Within PBEsol, Li4RaSb2 [R-3m] (under biaxial strain of +1% in the (0001) plane, other dimensions fixed) is found to have a theoretical minimum vertical band gap of 1.038 eV.